First-principles data

At the r2SCAN+rVV10 level, the band of the O-H stretch of hydrogen-bonded OH bonded to Si (one mode per cell) at the reacting site after the step Hf-O-H* + TiCl4 → Hf-O-TiCl3* + HCl (earlier: HfCl4 binds at O-H and loses Cl as HCl, then H2O replaces the grafted group's Cl with OH, releasing HCl (three times)) on α-cristobalite SiO2(101) with 4.9 single silanols per nm² (1.6 nm² cell) (remark: not checked against measurements; the product may have lower forms) shows an IR intensity per cell with the field normal to the surface of 140 km/mol.

At the PBEsol level, the band of the bend of OH bonded to three La (the 4th highest in wavenumber of 4 such; one mode per cell) at the reacting site after the step O-H* + O-HfCl3* → (O)2HfCl2* + HCl (earlier: HfCl4 binds at O-H and loses Cl as HCl) on (0001)-oriented hexagonal La₂O₃ with a hydroxylated surface (OH coverage: 10.0 nm⁻²) (1.2 nm² cell) (remark: not checked against measurements; one of several forms of this termination; the product may have lower forms; less sure, as it couples to atoms that were held) shows an IR intensity per cell with the field normal to the surface of 3.2 km/mol.

According to PBEsol, the band of the antisymmetric P-H stretch of PH2 bonded to P (one mode per cell) at the reacting site after the step PH3(g) + H* → PH2* + H2(g) (at a surface P atom; with one H on each dimer) on H-terminated In₀.₅Ga₀.₅P(001)-(2×2) (1.3 nm² cell) (remark: not checked against measurements; the product may have lower forms) has an IR intensity per cell with the field normal to the surface of 1.1 km/mol.

At the PBEsol level, the band of the wag of CH2 bonded to C and Ir (mixed with the rock of CH3 bonded to C; one mode per cell) at the reacting site before the step Et* + H* → C2H6 (earlier: C2H6 dissociates at a bond to H) on bare Ir(111) (1.0 nm² cell) (remark: not checked against measurements) shows an IR intensity per cell with the field normal to the surface of 3.1 km/mol.

At the PBEsol level, the band of the antisymmetric N-H stretch of weakly hydrogen-bonded NH2 bonded to Si (one mode per cell) at the reacting site after the step N-H* + Hf(NMe2)4 → N-Hf(NMe2)3* + HNMe2 on (10-10)-oriented β-Si₃N₄ with 4.5 NH₂ and 4.5 NH surface species per nm² (1.3 nm² cell) (remark: not checked against measurements; the product may have lower forms; rough, from few k-points) shows an IR intensity per cell summed over both in-plane directions of 160 km/mol.

According to r2SCAN+rVV10, the band of the Si-Si stretch of SiH3 bonded to Si (mixed with the Ge-Si stretch of SiH2 bonded to Ge and Si; one mode per cell) at the reacting site after the step Si2H6(g) → Si2H5* + H* (at two bonded surface atoms (bare Ge and bare Ge)) on otherwise H-covered Ge(110) (1.4 nm² cell) (remark: not checked against measurements; the product may have lower forms) has an IR intensity per cell with the field normal to the surface of 1.2 km/mol.

According to rev-vdW-DF2, the band of the antisymmetric deformation of CH3 bonded to Ga (2 modes per cell) at the reacting site after the step GaMe3 → GaMe2* + Me* on Mo(110) with no preadsorbed species (1.1 nm² cell) (remark: not checked against measurements; the product may have lower forms) has an IR intensity per cell with the field normal to the surface of 0.1 km/mol.

At the r2SCAN+rVV10 level, the band of the umbrella of CH3 bonded to In (2 modes per cell) at the reacting site after the step InMe3 → InMe2* + Me* on Rh(111) with no preadsorbed species (1.0 nm² cell) (remark: not checked against measurements; the product may have lower forms) shows an IR intensity per cell with the field normal to the surface of 12 km/mol.